1. amorphous SiO2 surface bearing 4.1 OH groups per nm², reaction O-H* + Ru(cymene)(chd) → O-Ru(cymene)(chd·H)* (Ru(cymene)(chd) = (1,3-cyclohexadiene)(p-cymene)ruthenium) at a full inhibitor layer of acetic acid (bound by AcOH + OH* → C2H3O2* + H2O; 3.4 per nm²), less one molecule per cell,, 1.45 nm² periodic slab, gas held at 10 Pa: transition-state theory on HSE06-D3(BJ)//r2SCAN+rVV10 (remark: not checked against measurements; an unconfirmed saddle; one patch of a glass that a learned potential made; the slab has a lower form; with estimated vibrations) Arrhenius activation energy of the reaction from the adsorbed state (250 °C) 0.68 eV, log10 of the rate constant of the reaction from the adsorbed state in s⁻¹ (250 °C) 6.0, log10 of the forward rate per site in s⁻¹, ignoring the reverse reaction (250 °C) -2.7
2. amorphous HfSiO4 network, one H2 molecule, most stable site in a single supercell, center 2.73 Å from the nearest unperturbed host atom, shortest guest–host distance d(H–O) = 2.54 Å, static: r2SCAN+rVV10 (remark: a learned potential made the glass) harmonic wavenumber of the guest with the glass held still (highest mode) 4270 cm-1, harmonic wavenumber of the guest with the glass held still (2nd highest mode) 510 cm-1, harmonic wavenumber of the guest with the glass held still (3rd highest mode) 280 cm-1, harmonic wavenumber of the guest with the glass held still (4th highest mode) 250 cm-1, harmonic wavenumber of the guest with the glass held still (5th highest mode) 210 cm-1
3. amorphous multicomponent oxide with In, Ga and Zn cations in a mole ratio of 4:1:1, O atom (neighbours In at 2.10 Å (which has 6 O), In at 2.11 Å (5 O), Zn at 2.14 Å (4 O), In at 2.18 Å (4 O); 2.7 Å from the defect) at an O vacancy (charge 0; the missing O was bonded to 3 In and 1 Zn; nearest metals Zn at 1.9 Å, In at 2.0 Å, In at 2.1 Å, In at 2.3 Å and In at 3.7 Å): r2SCAN (remark: not checked against measurements; a learned potential made the glass; it may ionize in a larger cell; with the core hole its sign may differ) initial-state O 1s binding-energy shift (relative to its element's mean in the defect-free film) 0.60 eV, initial-state O 1s binding-energy shift (relative to the same atom without the defect) 0.42 eV
4. wurtzite AlN with B on 8.33% of the cation sites, (0001) film at -1% biaxial strain, one quasi-random Al44B4N48 cell: r2SCAN (remark: not checked against measurements) longitudinal sound speed along c at open circuit 11.40 km/s
5. zirconium-doped rocksalt Al0.75Sc0.25N, dopant site fraction 12.5%, compensating cation-vacancy site fraction 4.17%, 0 GPa, Al28Sc12Zr6N48 quasirandom supercell, single configuration: r2SCAN (remark: the same calculation in r2SCAN+rVV10 missed its lab check) energy relative to the wurtzite phase 111.4 meV per formula unit
6. amorphous multicomponent oxide with In, Ga and Zn cations in a mole ratio of 1:2:1, O atom (bonded to 1 In, 1 Ga and 2 Zn; 3.42 Å from the defect) at interstitial H (charge -1; as H on metal; nearest metals Zn at 1.5 Å, Ga at 2.1 Å, In at 3.3 Å, Zn at 3.4 Å and Ga at 3.5 Å): LAK on r2SCAN geometries (remark: such values missed their lab check; a learned potential made the glass; usually not the lowest form at this charge; includes a lasting rearrangement of the glass) quadrupole coupling C_Q of ¹⁷O 2.64 MHz
7. hydrogenated amorphous silicon carbonitride (SiCN:H) with 21% H (modelled as Si46N32C26H28), one NO molecule, at one cell's lowest site, centred 2.16 Å from the nearest atom of the undisturbed glass, closest contact O to H 2.21 Å, at rest: r2SCAN+rVV10 (remark: the glass is a bond-switching model; the search can miss sites where the gas takes an electron or reacts; for the intact gas, which may also react with the glass) harmonic wavenumber of the guest with the glass held still (highest mode) 1860 cm-1, harmonic wavenumber of the guest with the glass held still (2nd highest mode) 210 cm-1, harmonic wavenumber of the guest with the glass held still (3rd highest mode) 170 cm-1, harmonic wavenumber of the guest with the glass held still (4th highest mode) 150 cm-1, harmonic wavenumber of the guest with the glass held still (5th highest mode) 120 cm-1, harmonic wavenumber of the guest with the glass held still (6th highest mode) 100 cm-1
8. free-standing α-PbO2-type (Pbcn) TiO2(001) slab with 10 cation layers, Miller indices referred to a 4.5 × 5.5 × 4.9 Å cell, clean surface: one-shot HSE06 on r2SCAN+rVV10 orbitals and geometries (remark: not checked against measurements; these methods wrongly put other TiO2 phases below rutile) energy relative to the bulk rutile (P42/mnm) phase 173.0 meV per cation, energy of the crystal that it was cut from relative to the bulk rutile (P42/mnm) phase -8.7 meV per cation
9. adatom-bearing Cu(111), reaction CuI* + PMe3(g) → CuI(PMe3)* at the added Cu atom (originally bonded to 3 Cu), A = 1.37 nm² per surface cell: rev-vdW-DF2//r2SCAN+rVV10 (remark: not checked against measurements) reaction energy of the ligand's uptake -1.73 eV
10. CH3C(CH2)(CH3)NH2* + O* → CH3C(CH)(CH3)NH2* + OH* on Mo(110): rev-vdW-DF2 (remark: this method missed its lab check) activation barrier from the separately adsorbed reactants 1.36 eV
11. gas-phase reaction La(iPr-amd)3 → La(iPr-amd)2 + iPr-amd, iPr-amd: N,N'-diisopropylacetamidinato: PBE0-D3(BJ) shortest La-N distance to the leaving ligand in the reactant 2.516 Å, longest La-N distance to the leaving ligand in the reactant 2.527 Å, total Wiberg-Mayer bond order to the leaving ligand 0.91, Bader charge on the leaving ligand in the reactant -0.73 e, electronic dissociation energy to unrelaxed fragments 507 kJ/mol
12. amorphous form of Ga2O3, Ga atom (bonded to 4 O; 3.55 Å from the defect) at an O vacancy holding one H (charge -1; as H on metal; the missing O was bonded to 4 Ga; nearest metals Ga at 1.9 Å, Ga at 2.1 Å, Ga at 2.2 Å, Ga at 2.3 Å and Ga at 3.2 Å): r2SCAN (remark: not checked against measurements; a learned potential made the glass; metals trap two of the electrons, and in HSE06 such forms are almost never as stable as charge +1; without the cell's charged background, about 0.2 eV higher per unit of positive charge; with the core hole its sign may differ) initial-state Ga 1s binding-energy shift (relative to its element's mean in the defect-free film) 0.14 eV, initial-state Ga 1s binding-energy shift (relative to the same atom without the defect) -0.12 eV
13. amorphous multicomponent oxide with In, Ga and Zn cations in a mole ratio of 2:3:1, O atom (bonded to 2 In and 2 Ga; 3.77 Å from the defect) at interstitial H (charge -1; as H on metal; nearest metals Zn at 1.6 Å, Ga at 1.9 Å, Zn at 2.3 Å, Ga at 2.8 Å and Ga at 3.0 Å): r2SCAN (remark: such values missed their lab check; a learned potential made the glass; usually not the lowest form at this charge) quadrupole coupling C_Q of ¹⁷O -2.48 MHz, field-gradient asymmetry η 0.45
14. gas-phase dissociative ionization e⁻ + BCl3(NCMe) → BCl2(NCMe)⁺ + Cl + 2 e⁻, NCMe: acetonitrile: ωB97M-V//ωB97X-D3(BJ) (remark: not checked against measurements) thermochemical threshold energy at 0 K 9.99 eV
15. amorphous In-Zn mixed oxide with a molar In-to-Zn ratio of 1:1, O atom (bonded to 3 In and 1 Zn; 3.77 Å from the defect) at interstitial H (charge -1; as a hydroxyl; nearest metals Zn at 2.3 Å, In at 2.5 Å, In at 2.6 Å, In at 2.8 Å and In at 2.8 Å): r2SCAN (remark: not checked against measurements; a learned potential made the glass; metals trap two of the electrons, and in HSE06 such forms are almost never as stable as charge +1; includes a lasting rearrangement of the glass; without the cell's charged background, about 0.2 eV higher per unit of positive charge; with the core hole its sign may differ) initial-state O 1s binding-energy shift (relative to its element's mean in the defect-free film) 0.20 eV, initial-state O 1s binding-energy shift (relative to the same atom without the defect) -0.06 eV
16. thermal ALD of IrSi on Si-terminated IrSi(011) (b < a < c setting) using IrCl3 followed by SiH2I2, doses: 10 Pa for 2 s then 100 Pa for 10 s, with 5 s purges: a mean-field microkinetic model on optB88-vdW//rev-vdW-DF2 (worse than guessing on published processes) (remark: this model missed its lab check; growth from the precursor alone may be false; some by-products' volatility is assumed; saturation is unsure, as dense layers rebuild the surface; unlimited, CVD-like growth from an endless supply of gas, off the film's composition) net Ir growth per cycle (400 °C) 2000 atoms/nm², net Si growth per cycle (400 °C) 780 atoms/nm²
17. clean (0001) surface of ruthenium, band of the in-plane vibration of H bonded to three Ru (the higher in wavenumber of 2 such; one mode per cell) at the reacting site after the step aniline → NHPh* + H* (aniline dissociates at a bond to H), A_cell = 1.0 nm²: r2SCAN+rVV10 (remark: not checked against measurements; the product may have lower forms) infrared intensity (per cell, field normal to the surface) 1.8 km/mol
18. CH3C(O)CHCCH adsorbed on the Al/Ir-terminated IrAl(110) surface: rev-vdW-DF2 (remark: this method missed its lab check) formation energy (against CH4(g), H2O(g) and H2(g)) 4.54 eV
19. the second transition state in the aqueous cleavage of the Si-N bond of Si(NHSiH3)3-NH2 (a cluster model of silicon nitride) by water (helped by H2PO4⁻), 3 further explicit waters, etchant at 1 mol/L, associative path; at this point: Si-N breaks: B3LYP-D4/C-PCM Si-N distance (bond to the leaving group) 2.545 Å, magnitude of the imaginary frequency 104 cm-1
20. substitutional fluorine impurity (F_O) in amorphous In-Ga-Zn-O of composition In:Ga:Zn = 1:3:2, original site bonds O–Ga 1.84 Å, O–Zn 1.88 Å, O–In 2.22 Å, E_F = E_CBM, chemical potentials from ½F2 and ½O2: HSE06 (remark: a learned potential made the glass; not checked against measurements; one site in one model) formation energy (charge +1) -0.46 eV, formation energy (charge -1) 0.45 eV
21. OH⁻ attack on a SiH(OH)2-GeH3 cluster representing SiGe with Si–Ge bond rupture in aqueous medium, associative attack at 1 molar etchant, with 3 more water molecules included explicitly: LC-ωPBE-D3(BJ)/SMD//B3LYP-D4 (remark: this method missed its lab check; ωB97M-V's barriers for Ge and SiGe are far above those from measured etch rates) Gibbs energy barrier at 25 °C (largest rise from the reactants or any minimum reached first) 46.4 kJ/mol, log10 of the Eyring rate per bond in s⁻¹ (25 °C, 1 mol/L of etchant) 4.7
22. the gas-phase dissociative ionization e⁻ + SiF3(NCO) → SiF3 + NCO⁺ + 2 e⁻: ωB97M-V//ωB97X-D3(BJ) (remark: not checked against measurements) thermochemical threshold energy at 0 K 17.19 eV
23. strontium-doped Hf0.5Zr0.5O2 in the polar Pca2_1 phase, Sr on 3.12% of cation sites with compensating V_O on 1.56% of O sites, (001) film, ε_xx = ε_yy = +2%, single SQS cell (Zr16Hf15SrO63): LDA (remark: not checked against measurements) mean static permittivity (at fixed strain) 25.1, static permittivity normal to the film (at fixed strain) 25.7, mean optical permittivity 5.27, static permittivity along the long axis a (at fixed strain) 21.9, static permittivity along b (at fixed strain) 27.9, static permittivity along the polar axis c (at fixed strain) 25.7
24. amorphous multicomponent oxide with In, Ga and Zn cations in a mole ratio of 10:1:1, O atom (bonded to 3 In and 1 Ga; 2.86 Å from the defect) at an O vacancy (charge 0; the missing O was bonded to 4 In; nearest metals In at 1.7 Å, In at 2.3 Å, In at 2.6 Å, In at 2.7 Å and Ga at 3.4 Å): r2SCAN (remark: not checked against measurements; a learned potential made the glass; it may ionize in a larger cell; with the core hole its sign may differ) initial-state O 1s binding-energy shift (relative to its element's mean in the defect-free film) 0.02 eV, initial-state O 1s binding-energy shift (relative to the same atom without the defect) 0.21 eV